Simulation summary

gas-phase reaction Ta(NtBu)(OEt)3 → Ta(NtBu)(OEt)2 + OEt by ωB97M-V//PBE0-D3(BJ) (remark: not checked against measurements) => bond dissociation enthalpy (BDE) at 298 K 466.6 kJ/mol, ΔG$_{rxn}$ at 298 K and 1 bar 402 kJ/mol, ΔG$_{rxn}$ at 500 K and 1 bar 355 kJ/mol, ΔG$_{rxn}$ at 700 K and 1 bar 309 kJ/mol
indium gallium zinc oxide (InGaZnO$_4$) [P2/m], N–Si complex (NO–SiGa), q = +2 defect on the O lattice site having 2 Ga at d = 1.90 Å and 2 Zn at d = 1.99–2.34 Å, Ga/Zn row-ordered model by DFT (r2SCAN) => Bader charge of one O atom 1.5 Å from the defect center -1.00 e, Bader charge of one O atom 2.1 Å from the defect center -1.44 e, 2-atom average of the O net atomic charge (Bader) at 2.2 Å from the defect center -1.50 e, Bader charge of one Ga atom 2.6 Å from the defect center 1.89 e, Bader charge of one Zn atom 2.7 Å from the defect center 1.31 e, Bader charge of one Zn atom 2.8 Å from the defect center 1.31 e
Mg-Zr co-doped wurtzite AlN with 12.5% Mg and 12.5% Zr on the cation sites, fully relaxed Al$_{36}$Mg$_6$Zr$_6$N$_{48}$ supercell, one special quasi-random structure by hybrid DFT (HSE06) => static dielectric constant perpendicular to c at fixed strain 8.90, static dielectric constant parallel to c at constant strain, ε$_∥$^S 12.81
alpha-cristobalite SiO$_2$ (101) surface, single silanol coverage 4.9 /nm², reaction O-SiCl3* + NH3 → O-SiCl2(NH2)* + HCl (co-reactant's ligand exchange; following O-H* + SiCl4 → O-SiCl3* + HCl; the grafted Si is bonded to one O of the surface), 1.63 nm² slab cell by HSE06-D3(BJ)//r2SCAN+rVV10 (remark: not checked against measurements) => ΔE$_{rxn}$ from the separated reactants to the separated products 0.04 eV, reaction energy ΔE, separated reactants → separated products, at the most favorable site found -0.03 eV, energy of the adsorbed products relative to the separated reactants, before desorption -0.49 eV, energy needed to release the adsorbed product into the gas phase 0.54 eV
polar orthorhombic (Pca21) Hf$_{0.5}$Zr$_{0.5}$O$_2$ with Al on 6.25% of the cation sites and compensating vacancies on 1.56% of the O sites, (001) film, +2% biaxial strain, one Hf$_{15}$Zr$_{15}$Al$_2$O$_{63}$ SQS by r2SCAN+rVV10 => mean BEC of Al 3.34 e, mean BEC of Hf 5.20 e, mean BEC of Zr 5.27 e, mean BEC of O -2.60 e
H at an O vacancy site in amorphous In Zn oxide with In and Zn in the atomic ratio 5:1 by DD-PBE0 (remark: a learned potential made the glass; not checked against measurements; in r2SCAN it would probably ionise first at some sites) => σ of the lowest single-hop energy barrier over sites, metal-bound H → hydroxyl, charge +1 0.37 eV
*AlF$_2$ → *AlF + *F on the Al/Ni-terminated NiAl(110) facet by rev-vdW-DF2 (remark: this method puts whole depositions too far uphill) => reaction energy E$_{rxn}$, non-interacting separate adsorbates 0.82 eV
gas-phase DEA channel FeF(CO) + e⁻ → FeF⁻ + CO by CCSD(T)//ωB97X-D3(BJ) (remark: not checked against measurements) => 0 K thermochemical limit for the reaction -0.22 eV
surface decomposition of Ta(CH$_3$)Cl* to Ta(CH$_3$)* + Cl* on the Al termination of Al$_3$Ta(110) by optB88-vdW//rev-vdW-DF2 (remark: the same calculation in rev-vdW-DF2 missed its lab check) => E$_a$ from the adsorbed reactant 0.78 eV
gas-phase dissociative electron attachment e⁻ + InMeI → InMe + I⁻ by CCSD(T)//ωB97X-D3(BJ) (remark: not checked against measurements) => 0 K thermochemical limit for the reaction -1.39 eV
indium gallium oxide (amorphous, 1 In per 2 Ga), O atom (neighbours Ga at 1.89 Å (which has 4 O), Ga at 2.02 Å (5 O), In at 2.14 Å (5 O), In at 2.57 Å (5 O), In at 2.60 Å (6 O); 2.68 Å from the defect) at an O vacancy holding one H (charge -1; as H on metal; the missing O was bonded to 4 In; nearest metals In at 2.0 Å, In at 2.1 Å, In at 2.2 Å, In at 2.8 Å and Ga at 3.3 Å) by HSE06 ΔSCF on r2SCAN geometries (remark: not checked against measurements; a learned potential made the glass; metals trap two of the electrons, and in HSE06 such forms are almost never as stable as charge +1; without the cell's charged background, about 0.2 eV higher per unit of positive charge) => E$_B$(O 1s) − ⟨E$_B$(O 1s, defect-free film)⟩ -0.33 eV
cyclo[C(CH)CCHCHCH]_ad → CHCCHCHCHC_ad on the (111) surface of Pt by rev-vdW-DF2 => stretched C–C distance of the dissociating bond in the transition state 2.02 Å, magnitude of the TS imaginary frequency with the slab atoms held fixed 486 cm^-1, total net Bader charge of the adsorbed species in the TS geometry -0.19 e, ZPVE correction to the forward barrier height -0.08 eV
NH$_2$/NH-terminated amorphous Si$_3$N$_4$ (4.3 NH$_2$/nm², 4.3 NH/nm²), reaction N-H* + MoCl5 → N-MoCl4* + HCl at a full inhibitor layer of CF3C2H4SH (bound by CF3C2H4SH + NH2* → C3H4SF3* + NH3; 3.4 per nm²), less one molecule per cell,, A = 1.16 nm², P = 10 Pa by transition-state theory on r2SCAN+rVV10 (remark: not checked against measurements; from a constrained structure, not a true saddle; its edge-sharing tetrahedra may be unusually reactive; one patch of a glass that a learned potential made; the reference layer relaxed to a lower form; the slab has a lower form; with estimated vibrations) => log10 of the net rate per site in s⁻¹ at 250 °C, for this reaction in the absence of competing ones -0.9, log10 of the net rate per site in s⁻¹ at 400 °C, for this reaction in the absence of competing ones -1.1, log10 of the net rate per site in s⁻¹ at 550 °C, for this reaction in the absence of competing ones -1.3
AlN [P63mc], Be on Al's site at the I2 stacking fault on (0001), charge -1 by HSE06 on r2SCAN geometries (remark: not checked against measurements) => dopant segregation energy at the site closest to the fault plane, taken from the side of the polar fault with the lower dopant energy, negative values meaning segregation is favored 0.315 eV, dopant segregation energy at the most favorable site near the fault, taken from the side of the polar fault with the lower dopant energy, negative values meaning segregation is favored 0.052 eV
gallium zinc oxide (amorphous, 1 Ga per 5 Zn), Zn atom (bonded to 4 O; to 5 O without the defect; 4.00 Å from the defect) at interstitial H (charge -1; as H on metal; nearest metals Zn at 1.6 Å, Zn at 1.7 Å, Zn at 3.2 Å, Zn at 3.2 Å and Zn at 3.2 Å) by HSE06 on r2SCAN geometries (remark: such values missed their lab check; a learned potential made the glass; usually not the lowest form at this charge; the sign means little, as η is near 1) => nuclear quadrupole coupling constant C_Q of ⁶⁷Zn -43.6 MHz
aqueous cleavage of the Sn-O bond of Sn(CH3)(OH)2-OSn(OH)2CH3 (a cluster model of a tin-oxo resist) by oxalic acid, 3 additional explicit water molecules, 1 M etchant, pathway in which the metal first binds the incoming group by r2SCAN-D4/SMD//B3LYP-D4 (remark: this method missed its lab check; includes the metal's uptake of water; the metal may hold too few waters; forms with a further bridge, which can be much lower, were left out) => ΔG(TS4) vs. separated reactants (Sn–O cleavage, 25 °C) -43.5 kJ/mol, relative Gibbs energy of the post-reaction complex (25 °C, separated reactants as zero) -58.6 kJ/mol
(0001)-oriented wurtzite ZnO between short-circuited niobium-terminated NbN(111) electrodes, t = 8 cation layers, B1 NbN strain-matched to the film, single-domain state by PBEsol on r2SCAN+rVV10 geometries (remark: the same calculation in r2SCAN+rVV10 missed its lab check; an interface reacted; carriers spilled into the film in r2SCAN+rVV10, so barriers and fields reflect a pinned band edge, not the interface; includes any change in the interface's bonding) => ΔΦ$_B$ for electrons (P away from electrode − P toward electrode) -0.70 eV
a free-standing (110) film of 8 cation layers cut from polar orthorhombic (Pca21) ZrO2, polar axis c, with 3 × (O replaced by NH) on each face per 37 Å² cell by r2SCAN+rVV10 (remark: not checked against measurements; sensitive to the arrangement of H; the k-mesh can miss a band edge) => electron affinity (EA) from the bulk conduction band minimum, higher-vacuum-level face 1.67 eV, electron affinity E$_{vac}$ − E$_C$ (bulk E$_C$, lower of the two faces' vacuum levels) 1.21 eV
monoclinic hafnium(IV) oxide, O monovacancy (VO), O site surrounded by 3 Hf atoms averaging 2.08 Å away, m$_{tot}$(q = +1) = 1 μB, m$_{tot}$(q = 0) = 0 μB, q = 0 not in its ground-state configuration by HSE06 + one-dimensional multiphonon theory (remark: other routes probably dominate; such values missed their lab check badly, and real capture can be far faster) => direct multiphonon-emission cross section for conduction-band electron capture at 300 K, q = +1 5e-17 cm², direct multiphonon-emission cross section for conduction-band electron capture at 150 K, q = +1 5.1e-17 cm², direct multiphonon-emission cross section for conduction-band electron capture at 450 K, q = +1 5.7e-17 cm², electron trapping coefficient at 300 K via direct multiphonon emission, trap charge state +1 prior to capture 4.7e-10 cm³/s, thermal activation energy of σ$_n$ near 300 K, electron capture at q = +1 0.01 eV
iridium (Ir) [Fm$\bar{3}$m], unsupported (100) film with a thickness of 4.04 nm, made, 21-atomic-layer film with current flowing along [011] at 300 K by RPBE on rescaled r2SCAN geometries (remark: not checked against measurements; a lower magnetic state may have been missed) => width-normalised Sharvin conductance G$_{Sh}$/W 88.3 G₀/nm, specific ballistic conductance G$_b$/A 1.68 ×10¹⁵ S/m², ballistic conductance per unit area normalised by its bulk value 0.841, conductivity relative to bulk at the same constant relaxation time 0.729
Ta/N co-substituted polar orthorhombic ZrO$_2$, Ta at 6.25% of the cation sublattice and N at 3.12% of the anion sublattice, fully relaxed Zr$_{30}$Ta$_2$O$_{62}$N$_2$ supercell, one special quasi-random structure by r2SCAN+rVV10 (remark: not checked against measurements) => orientationally averaged ε$_∞$ 5.22
the aqueous equilibrium [Al(H2O)6]³⁺ + C5H8NO2⁻ ⇌ [Al(C5H9NO2)(OH)(H2O)4]²⁺ + H2O, ligand, in any protonation state: L-prolinate by DLPNO-CCSD(T)/CBS//B3LYP-D4 plus ωB97M-V/SMD solvation with no outer waters (remark: the same calculation in ωB97M-V/SMD missed its lab check; the method's mean absolute error on like measurements is 9.5 log units) => base-10 logarithm of the binding constant K at 25 °C 20.2
pristine TiN(100), tricarbonyl(trimethylenemethane)ruthenium adsorbed on a full inhibitor layer of acetylacetone (enol) (bound by Hacac → C5H7O2* + ½ H2; 3.4 per nm²), less one molecule per cell,, lateral cell area: 1.78 nm² by transition-state theory on optB88-vdW//r2SCAN+rVV10 (remark: not checked against measurements; its electronic state is in doubt; with estimated vibrations) => log10(k$_{des}$/s⁻¹) for molecular desorption at 150 °C 12.9
diamond cubic Si [Fd-3m], Au on Si's site next to interstitial H, charge +1, spin 1/2, about C1 symmetry, nucleus: Si with 3 Si at 2.32 to 2.39 Å and 1 Au at 2.36 Å, 4.01 Å from the atom with the most spin by PBEsol on HSE06 geometries => net spin within the atom's Voronoi cell 0.053 electrons
Hf$_{0.5}$Zr$_{0.5}$O$_2$ in the polar orthorhombic Pca2_1 structure with Y replacing 6.25% and Ge replacing 3.12% of the cations, charge-balanced by vacancies on 1.56% of the O sites, stress-free, one Zr$_{15}$Hf$_{14}$Y$_2$GeO$_{63}$ SQS, homogeneous ferroelectric reversal, oxygen shifting across the cation planes via the Pbcm phase by r2SCAN+rVV10 (remark: not checked against measurements) => barrier height for polarization switching 140.7 meV per formula unit, ΔE(reversed − initial), same dopant site occupancy 9.1 meV per formula unit, half of the polarisation reversal 2P_s along the c-axis 69.6 μC cm⁻²
clean W(110) surface, reaction Hf(NMe2)4 → Hf(NMe2)3* + NMe2* (Hf(NMe2)4 = tetrakis(dimethylamido)hafnium) at a full inhibitor layer of butanethiol (bound by BuSH → C4H9* + S* + ½ H2; 2.7 per nm²), A = 1.48 nm², P = 10 Pa by transition-state theory on r2SCAN+rVV10 (remark: not checked against measurements; the inhibitors move aside, over an unknown barrier; with estimated vibrations) => log10 of the net rate per site in s⁻¹ at 150 °C, for this reaction in the absence of competing ones -17.4, log10 of the net rate per site in s⁻¹ at 250 °C, for this reaction in the absence of competing ones -15.4, log10 of the net rate per site in s⁻¹ at 350 °C, for this reaction in the absence of competing ones -14.5
dissociation of adsorbed SiHCl$_3$ into SiHCl$_2$* and Cl* on Si-terminated C54 TiSi$_2$(111) by harmonic transition-state theory on RPBE//rev-vdW-DF2 (remark: an adsorbed state has a lower form, perhaps behind a barrier; a pose with a barely broken bond is lower; a lower path, on which other bonds change too, may exist; the reactant is unbound in this method, so this means little) => base-10 logarithm of the forward reaction rate constant in s⁻¹ at 200 °C 1.7, base-10 logarithm of the forward reaction rate constant in s⁻¹ at 300 °C 3.5, base-10 logarithm of the forward reaction rate constant in s⁻¹ at 400 °C 4.8
clean Si(001)-2×1, with one Sn atom just under the site, reaction SiH3CH3(g) → SiH2CH3* + H* (dissociative adsorption) at the two atoms of one dimer (bare Si and bare Si), 2.36 nm² cell by transition-state theory on HSE06-D3(BJ)//r2SCAN+rVV10 (remark: r2SCAN+rVV10 missed its lab check on barriers) => log rate (base 10, s⁻¹ per free site) with the gas at 1 Torr as the initial state, at 400 °C 4.2, log rate (base 10, s⁻¹ per free site) with the gas at 1 Torr as the initial state, at 600 °C 3.7, log rate (base 10, s⁻¹ per free site) with the gas at 1 Torr as the initial state, at 800 °C 3.4, log rate (base 10, s⁻¹ per free site) with the gas at 1 Torr as the initial state, at 1000 °C 3.3, log10 of the rate constant in s⁻¹ from the adsorbed state at 400 °C 9.7, log10 of the rate constant in s⁻¹ from the adsorbed state at 600 °C 10.3
AlHMe2 adsorbed on bare Ru(0001), non-dissociative adsorption, θ = 0.99 nm⁻² by r2SCAN+rVV10 (remark: at best metastable, as a reacted form is lower in r2SCAN+rVV10) => surface deformation energy 0.26 eV, adsorbate distortion energy 0.63 eV, adsorbate-surface interaction energy relative to the deformed fragments -3.88 eV, non-local van der Waals contribution to the adsorption energy -0.51 eV
rearranged form of bare β-Ga2O3(010), after adsorbing 10.2 HF per nm², removal of one surface atom as H2O(g), 1.37 nm² cell by RPBE//r2SCAN+rVV10 (remark: not checked against measurements; a rebuilt layer, which a real surface needn't reach; an upper bound) => removal energy at the easiest site found, with any ligands taken from the surface 0.66 eV
wurtzite zinc monoxide [P6$_3$mc], Se substituting for O (SeO), charge +1, spin 1/2, about C1 symmetry, nucleus: O with 4 Zn at 1.92 to 2.00 Å, 3.25 Å from the atom with the most spin by hybrid DFT (HSE06) => isotropic ¹⁷O HFCC -8.84 MHz, anisotropic ¹⁷O hyperfine coupling constant b (A∥ = a + 2b) -9.05 MHz, ¹⁷O NQCC -1.17 MHz, asymmetry of the EFG tensor 0.16, net spin within the atom's Voronoi cell 0.052 electrons, s-orbital spin population in the atom's PAW sphere 0.002 electrons
non-crystalline Si$_2$N$_2$O, reaction Si-O + NH3 → Si-NH2 + H-O of one molecule with one Si-O bond, scissile bond of 1.63 Å chosen to give a low-energy transition structure, attacked Si center bearing 3 O and 1 N, departing O 2-fold coordinated by Si with a bond angle of 122° by r2SCAN+rVV10 (remark: a learned potential made the glass; the attacked bond doesn't fully break) => computed transition-state band gap at Γ 4.16 eV, computed E$_g$(Γ) of the product cell 4.07 eV